| crystal | symmetry | system | functional | E_em(Mn²⁺) from r²SCAN+U [eV] |
|---|---|---|---|---|
| Lu2CaO4 | Cmcm | - | r²SCAN+U, scaled to measurement | 1.70 |
| CaB2O4(II) | - | ion: Mn2+ | r²SCAN+U, scaled to measurement | 2.31 |